HSE06 on r2SCAN geometries gives an In atom (neighbours O at 2.08, 2.09, 2.12 and 2.35 Å; H at 1.91 Å; nearest metal Zn at 3.03 Å; 1.91 Å from the defect) at an O vacancy holding one H (charge 0; as H on metal; the missing O was bonded to 1 In and 2 Zn; nearest metals Zn at 1.6 Å, In at 2.1 Å, Zn at 2.3 Å, In at 2.9 Å and Zn at 3.4 Å) in amorphous indium-zinc oxide (1:1 In:Zn) (remark: not checked against measurements; a learned potential made the glass; this method's Ga and In couplings were 30 to 70% too small in two measured radicals; the isotropic part lacks core polarization; this form is never the stable one in HSE06) an isotropic hyperfine parameter a for In-115 of 198 MHz, a principal hyperfine parameter A_ii of ¹¹⁵In (smallest in magnitude) of 187 MHz, an A_mid(¹¹⁵In) (hyperfine principal value of intermediate magnitude) of 187 MHz and a largest-magnitude principal value of the ¹¹⁵In hyperfine tensor of 218 MHz.